Simulation summary

MACE-MPA-0 (machine-learned potential) run on ordered MgAs1.75P0.25 (space group P1) finished: G_VRH = 15.10 GPa, Young's modulus E in the Hill approximation = 41.37 GPa, maximum zone-centre phonon frequency ω_max of the modelled cell = 319.4 cm^-1, mixing energy relative to MgP2 and MgAs2 in the Pna21 structure = 9.239 meV atom⁻¹, ν (Hill average) = 0.370, polycrystalline longitudinal elastic wave velocity v_l = 4.671 km s⁻¹
M06-SX run on Cs3RbRhO4 (space group Cm) finished: onset energy of strong light absorption (abs. coeff. 10/μm) = 3.830 eV, reflectivity at 589 nm = 10.80 %, index of refraction n for 589 nm light = 1.979, extinction coefficient at 589 nm = 0.000, index of refraction n for 193 nm light = 1.982, extinction coefficient at 193 nm = 0.274
SevenNet-0 (machine-learned potential) run on Ti5Ru4Zn (space group P4/mmm), neutral missing Ru atom (site 2 of 2), 40-atom supercell, referenced to the pure elements finished: formation enthalpy = 2.25 eV
DFT-PBEsol run on HfNiP (space group Pnma), Y on the Hf site, 1/8 substitution finished: density of states N(E) averaged over approximately E_F ± 0.4 eV = 0.486 states/eV per atom
optB86b-vdW+SOC run on TaRu, (010)-oriented film, thickness: approx. 10 Å finished: density of states N(E) averaged over approximately E_F ± 0.2 eV = 0.912 states/eV per atom
DD-r2SCANH run on CdAl2SnO6 (space group R3) finished: calculated widest DOS gap near the Fermi level E_F = 5.181 eV, calculated HOMO-LUMO energy gap ΔE_HL = 5.181 eV
DFT (LDA) run on ReOCl4 (space group I4), S on the O site, 1/5 substitution (remark: doubtful: the moment doesn't fit the electron count, so bands are partly filled on this k-mesh) finished: calculated widest DOS gap near the Fermi level E_F = 0.519 eV, calculated HOMO-LUMO energy gap ΔE_HL = 0.000 eV
DFT-PBEsol run on KMgCuS2 (space group P-1), P on the S site, 1/12 substitution (remark: doubtful: it relaxed to a cell whose proportions differ from the given one's by over 8%) finished: total spin magnetic moment of the cell = 1 Bohr magnetons, largest atomic spin magnetic moment = 0.206 Bohr magnetons
PBEsol+SOC run on ordered K1.5Na0.5FeO4 (space group P-3m1), Mn on the Fe site, 1/4 substitution finished: total spin magnetic moment of the cell = 6.992 Bohr magnetons, largest atomic spin magnetic moment = 1.251 Bohr magnetons, maximum absolute site-resolved orbital moment m_orb = 0.025 Bohr magnetons
SOGGA run on Nb4B2SnAs (space group P-6m2) (remark: doubtful: it includes the strain energy of another functional's geometry) finished: heat of formation = -0.65 eV/atom
DFT-PBEsol run on TiWCoPt (space group Pmmm), Ta substituting for Ti, 1 in 8 finished: substitution energy = 0.29 eV
DFT-r2SCAN run on YAgS2 (space group C2) finished: heat of formation = -1.58 eV/atom
MACE-MPA-0 (machine-learned potential) run on MgCu2Se2 (space group R-3m) finished: C44 = 25.72 GPa, ν (Hill average) = 0.318, polycrystalline longitudinal elastic wave velocity v_l = 4.452 km s⁻¹, transverse acoustic velocity v_T in polycrystalline form = 2.302 km s⁻¹, Debye temperature from elastic constants = 290.4 K
SCAN+rVV10 run on ordered MgSe0.25S0.25Te0.5 (space group I-4) finished: hole effective mass (harmonic mean over directions) = 0.756 mₑ, mixing energy relative to Mg2SeTe and Mg2STe in the I-42d structure = 0.939 meV atom⁻¹
DFT (LDA) run on Zn3In2Ge3N8 (space group Cmm2), neutral In vacancy (site 2 of 2), 32-atom cell finished: density of states N(E) averaged over approximately E_F ± 0.4 eV = 0.237 states/eV per atom
DFT-r2SCAN run on AlIn2Ga3As2Sb4 (space group C222) finished: density of states N(E) averaged over approximately E_F ± 0.4 eV = 0.365 states/eV per atom
DFT-r2SCAN run on Ti3Ru3Ni2Al2 (space group Amm2), (010) surface, film 6.2 angstroms in thickness finished: density of states N(E) averaged over approximately E_F ± 0.2 eV = 0.720 states/eV per atom
MACE-MPA-0 (machine-learned potential) run on UGeTe (space group I4/mmm), (100) surface, film 6.1 angstroms in thickness finished: surface formation energy = 0.99 J/m²
PET-OMAD-S (machine-learned potential) run on Mg15Si (space group P-6m2), neutral missing Mg atom (site 3 of 5), in the silicon-rich limit, using a cell of 48 atoms finished: formation enthalpy = 0.80 eV
HSEsol run on SrMgAl3 (space group I-4m2), neutral missing Mg atom, 45-atom supercell finished: density of states N(E) averaged over approximately E_F ± 0.4 eV = 0.265 states/eV per atom
DFT-HSE06 run on InGa4AlSb6 (space group Cm), neutral Ga-on-Sb antisite (site 3 of 4), 36-atom supercell finished: calculated widest DOS gap near the Fermi level E_F = 0.513 eV, calculated HOMO-LUMO energy gap ΔE_HL = 0.000 eV
DFT-HSE06 run on MgV4O8 (space group Pm), neutral missing O atom (site 5 of 8), 26-atom supercell finished: total spin magnetic moment of the cell = 12 Bohr magnetons, largest atomic spin magnetic moment = 1.592 Bohr magnetons
DFT-PBEsol run on W4Os8Ga3Sn (space group I4/mmm) (remark: doubtful: the cell and its end members may not have kept one structure) finished: mixing energy relative to WOs2Ga and WOs2Sn in the P4/mmm structure = 15.47 meV atom⁻¹
DFT-PBEsol run on Sc3AsS2 (space group P-3m1), Sb substituting for As, 1 in 4 finished: substitution energy = 1.37 eV
DFT (LDA) run on V3WAl2C2 (space group P3m1), neutral missing W atom, 32-atom supercell finished: density of states N(E) averaged over approximately E_F ± 0.4 eV = 0.531 states/eV per atom
HISS run on CsLiCl2 (space group P4/nmm), (100) surface, 12.1 Å film finished: calculated bandgap = 6.63 eV
MS-PBEl run on MoSi3C4 (space group Cm), (010) surface, film 6.1 angstroms in thickness finished: density of states N(E) averaged over approximately E_F ± 0.2 eV = 0.305 states/eV per atom
DFT-r2SCAN run on CrMnAl2 (space group P4mm), (110) surface, 4.1 Å film (remark: doubtful) finished: work function Φ = 4.36 eV
rVV10 run on ZrMo3S5Te3 (space group P3m1), P on the S site (site 4 of 5), 1/20 substitution finished: density of states N(E) averaged over approximately E_F ± 0.4 eV = 0.309 states/eV per atom, total spin magnetic moment of the cell = 0.000 Bohr magnetons, largest atomic spin magnetic moment = 0.000 Bohr magnetons
DFT-r2SCAN run on Ti2TaNi2Al5 (space group P4/mbm), (101) surface, film 5.3 angstroms in thickness finished: average nearest-neighbor distance ⟨d_NN⟩ = 2.432 Å, slab thickness d between the centres of the outermost atoms = 4.673 Å, closest atom–atom distance = 2.289 Å
DFT-HSE06 run on pseudowollastonite-type strontium metasilicate (remark: doubtful: it includes the strain energy of another functional's geometry) finished: heat of formation = -3.17 eV/atom; vs measured: formation enthalpy -389.8 kcal/mol (298 K)
DFT-HSE06 run on CaMg2Au2 (space group P4/mmm), neutral missing Ca atom, 30-atom supercell, referenced to the pure elements (remark: doubtful: it includes the strain energy of another functional's geometry) finished: formation enthalpy = 2.93 eV